Computed values

PBE0-D3(BJ)//ωB97X-D3(BJ) run on electron-induced heterolytic cleavage TeOF → TeO⁺ + F⁻ in the gas phase (remark: not checked against measurements) finished: 0 K thermochemical limit for the reaction = 9.82 eV
r2SCAN+rVV10 run on free-standing (111) slab of polar orthorhombic (Pca21) HfO2 with 5 cation layers, polar axis c, with 1 H2O taken up on each face and 1 × (H⁺ taken off on the positive face and H⁺ added on the negative face) per 45 Å² cell (remark: the same calculation in HSE06 missed its lab check; sensitive to the arrangement of H; the k-mesh can miss a band edge) finished: ionization energy from the bulk VBM at the positive polar surface = 7.02 eV, IE from the bulk valence band edge (P⁻ face) = 6.38 eV